monoclinic hafnium oxide in P2₁/c, pair made of a substitutional Lu impurity at the Hf site and a substitutional W impurity at the Hf site, charge -1, spin 1, about C1 symmetry, nucleus: O with 1 W at 1.99 Å, 1 Hf at 2.03 Å and 1 Lu at 2.27 Å, 1.99 Å from the atom with the most spin / DFT-HSE06 / principal ¹⁷O hyperfine value (smallest in size) 1.08 MHz / principal ¹⁷O hyperfine value (middle in size) 4.57 MHz / principal ¹⁷O hyperfine value (largest in size) -5.19 MHz / core-polarization part of the isotropic ¹⁷O hyperfine coupling 1.69 MHz
monoclinic zirconia in P2₁/c, pair made of a substitutional Sc impurity at the Zr site and a substitutional Y impurity at the Zr site, charge -1, spin 1/2, about C1 symmetry, nucleus: O with 3 Zr at 2.06 to 2.18 Å, 2.68 Å from the atom with the most spin / DFT-HSE06 (remark: this charge is never the stable one) / principal ¹⁷O hyperfine value (smallest in size) -0.12 MHz / principal ¹⁷O hyperfine value (middle in size) -0.29 MHz / principal ¹⁷O hyperfine value (largest in size) -28.0 MHz / core-polarization part of the isotropic ¹⁷O hyperfine coupling 7.78 MHz
ordered Hf₀.₅Zr₀.₅O₂ in Pc, pair made of a substitutional C impurity at the O site and a substitutional F impurity at the O site, polar orthorhombic phase, Hf and Zr in alternate (001) planes, charge -2, spin 1/2, on the O site with 1 Hf and 2 Zr at a mean 2.11 Å and the O site with 2 Hf and 2 Zr at a mean 2.19 Å, about C1 symmetry, nucleus: O with 2 Hf at 2.13 to 2.18 Å and 2 Zr at 2.14 to 2.18 Å, 2.18 Å from the atom with the most spin / DFT-HSE06 / principal ¹⁷O hyperfine value (smallest in size) 3.96 MHz / principal ¹⁷O hyperfine value (middle in size) 5.23 MHz / principal ¹⁷O hyperfine value (largest in size) -15.5 MHz / core-polarization part of the isotropic ¹⁷O hyperfine coupling 3.82 MHz
beta-gallium oxide in C2/m, pair made of a substitutional C impurity at the O site and the Li interstitial, charge 0, spin 1/2, on the O site with 4 Ga at a mean 2.01 Å, about C1 symmetry, nucleus: O with 4 Ga at 1.87 to 2.12 Å, 3.09 Å from the atom with the most spin / DFT-HSE06 (remark: this charge is never the stable one) / principal ¹⁷O hyperfine value (smallest in size) -11.8 MHz / principal ¹⁷O hyperfine value (middle in size) -11.9 MHz / principal ¹⁷O hyperfine value (largest in size) -31.2 MHz / core-polarization part of the isotropic ¹⁷O hyperfine coupling 5.14 MHz
α-alumina in R3̄c, pair made of a substitutional Ga impurity at the Al site and the Cu interstitial, charge +2, spin 1/2, about C1 symmetry, nucleus: O with 4 Al at 1.89 to 2.07 Å and 1 Cu at 2.04 Å, 2.04 Å from the atom with the most spin / DFT-HSE06 / principal ¹⁷O hyperfine value (smallest in size) -0.28 MHz / principal ¹⁷O hyperfine value (middle in size) -0.42 MHz / principal ¹⁷O hyperfine value (largest in size) -11.8 MHz / core-polarization part of the isotropic ¹⁷O hyperfine coupling 2.25 MHz
hexagonal lanthanum oxide in P3̄m1, substitutional Co impurity at the La site, charge +1, spin 5/2, about C3v symmetry, nucleus: O with 1 Co at 1.79 Å and 3 La at 2.62 to 2.70 Å, 1.79 Å from the atom with the most spin, mean of 3 alike / DFT-HSE06 / principal ¹⁷O hyperfine value (smallest in size) -9.36 MHz / principal ¹⁷O hyperfine value (middle in size) -16.0 MHz / principal ¹⁷O hyperfine value (largest in size) -16.5 MHz / core-polarization part of the isotropic ¹⁷O hyperfine coupling 12.8 MHz
c-indium oxide, substitutional Ag impurity at the In site, charge -1, spin 1/2, on the In site with 6 O at a mean 2.19 Å, about C2 symmetry, nucleus: O with 3 In at 2.13 to 2.18 Å and 1 Ag at 2.29 Å, 2.29 Å from the atom with the most spin, mean of 2 alike / DFT-HSE06 / principal ¹⁷O hyperfine value (smallest in size) -18.6 MHz / principal ¹⁷O hyperfine value (middle in size) -18.7 MHz / principal ¹⁷O hyperfine value (largest in size) -69.2 MHz / core-polarization part of the isotropic ¹⁷O hyperfine coupling 14.3 MHz
hafnium silicate in I4₁/amd, pair made of a substitutional N impurity at the O site and a substitutional P impurity at the Si site, charge +1, spin 1/2, about Cs symmetry, nucleus: O with 1 P at 1.54 Å and 2 Hf at 2.21 to 2.36 Å, 2.66 Å from the atom with the most spin, mean of 2 alike / DFT-HSE06 / principal ¹⁷O hyperfine value (smallest in size) 2.34 MHz / principal ¹⁷O hyperfine value (middle in size) 2.58 MHz / principal ¹⁷O hyperfine value (largest in size) -13.6 MHz / core-polarization part of the isotropic ¹⁷O hyperfine coupling 4.05 MHz
magnesium oxide in Fm3̄m, pair made of a substitutional Ti impurity at the Mg site and a Mg vacancy, charge -2, spin 1, about C2v symmetry, nucleus: O with 5 Mg at 1.98 to 2.05 Å, 3.65 Å from the atom with the most spin, mean of 2 alike / DFT-HSE06 / principal ¹⁷O hyperfine value (smallest in size) 0.18 MHz / principal ¹⁷O hyperfine value (middle in size) 0.18 MHz / principal ¹⁷O hyperfine value (largest in size) -0.52 MHz / core-polarization part of the isotropic ¹⁷O hyperfine coupling 0.03 MHz
α-quartz silica in P3₂21, pair made of a substitutional Hf impurity at the Si site and a substitutional N impurity at the O site, charge +2, spin 1/2, about C1 symmetry, nucleus: O with 2 Si at 1.58 to 1.64 Å, 2.76 Å from the atom with the most spin / DFT-HSE06 / principal ¹⁷O hyperfine value (smallest in size) -0.46 MHz / principal ¹⁷O hyperfine value (middle in size) -0.53 MHz / principal ¹⁷O hyperfine value (largest in size) -12.3 MHz / core-polarization part of the isotropic ¹⁷O hyperfine coupling 2.98 MHz